First-principles data

compound, space group, functional, result
monoclinic Li13I17, C2, r2SCAN+D4, volume 29.0 Å³/atom
Zr2Te3, R-3, r2SCAN+rVV10, formation energy -1.08 eV/atom